Calculated properties

Formula; Space group; Theory; Vibrational free energy (50 K) [meV/atom]; Vibrational free energy (100 K) [meV/atom]; Vibrational free energy (200 K) [meV/atom]; Vibrational free energy (298 K) [meV/atom]; Vibrational free energy (600 K) [meV/atom]; Vibrational free energy (1000 K) [meV/atom]
Li2BaSiO4 (lithium barium orthosilicate); P63cm, No. 185; r²SCAN; 78; 76; 67; 51; -31; -193
langasite-type Ba3Zn3(TeO6)(PO4)2; -; r²SCAN; 72; 69; 58; 38; -55; -233
LiHSO4 (lithium hydrogen sulfate); P21/c, No. 14; r2SCAN+rVV10; 126; 124; 116; 103; 34; -104
MoTeO6; R-3, No. 148; r²SCAN; 75; 74; 67; 53; -24; -180